Calculated properties

[r2SCAN] UNiGa (P-62m): Ga 4s electron count per atom (filled states) = 1.0, Ga 4s-band center vs. E_F (occupied states) = -6.76 eV, Ga 4p electron count per atom (filled states) = 2.1, Ga 4p-band center vs. E_F (occupied states) = -2.92 eV
[r2SCAN] Pu-Ga compound Pu5Ga3 (I4/mcm, tetragonal): mean atomic volume = 23.9 Å³ per atom
[r2SCAN+U] CaFe3(CO3)4 (R3): electron effective mass for density of states calculations = 7.6 m₀, conduction band effective density of states N_c at 300 K = 5.3e+20 cm⁻³, ΔE to next CB (same spin) = 0.02 eV, m*_DOS,h = 27 m₀, hole effective density of states (Nv) at 300 K = 3.6e+21 cm⁻³, valence-band separation E_v1 − E_v2 within the VBM spin channel = 0.00 eV
[r2SCAN] kasolite (PbUSiO6·H2O): shear modulus = 34.8 GPa, Young modulus = 89.4 GPa, Poisson ratio (ν) = 0.28, density = 6.47 g/cc, bulk modulus = 64.9 GPa, universal elastic anisotropy (A_U) = 0.79; vs experimental value: density 6.534 g/cm³ (kasolite, single crystal, X-ray density)
[r2SCAN] In-Sn compound In5Sn6 (C2/m, monoclinic): hyperbolic spectral bandwidth Δ(ħω) = 0.00 eV, ⟨ε_2^inter⟩ (800–2500 nm) = 90
[HSE06] rubidium silver bismuth bromide (RbAg2BiBr6) (R3, rhombohedral): calculated energy band gap = 3.15 eV
[r2SCAN] bismuth ruthenium oxide (Bi4Ru6O19) (P1, triclinic): calculated logarithmic volume derivative of the minimum direct bandgap = 0.70 eV, d(log moment)/d(log volume) = 1.57, bulk modulus = 80.7 GPa
[r2SCAN] K5H4Cl (R-3m, rhombohedral): mean atomic volume = 24.5 Å³ per atom
[r2SCAN] Fe4Rh4Pt5 (I4/m): mean atoms-in-molecules (AIM) charge on Fe = 0.85 e, mean atoms-in-molecules (AIM) charge on Rh = -0.18 e, mean atoms-in-molecules (AIM) charge on Pt = -0.54 e
[r2SCAN+U+rVV10] cesium thallium molybdenum chloride (CsTlMoCl6) (P312, trigonal): V_zz(Cs) = 0.23 ×10²¹ V/m², η_Q(Cs) = 0.00, Cs quadrupolar coupling magnitude = 0.019 MHz, position of the highest-frequency peak in the cesium NQR spectrum = 0.004 MHz, V_zz(Tl) = 8.37 ×10²¹ V/m², η_Q(Tl) = 0.00
[r2SCAN] Y-Rh-Zn compound Y4Rh3Zn (P4/mmm, tetragonal): ⟨ε_2^inter⟩ (800–2500 nm) = 29
[r2SCAN] Gd-Ru-Al compound Gd2RuAl3 (P63/mmc, hexagonal): volume-specific absorption cross-section σ_abs/V of a small sphere in H₂O (400–700 nm) = 14 μm²/μm³, volume-specific absorption cross-section σ_abs/V of a small sphere in H₂O (700–1350 nm) = 4.3 μm²/μm³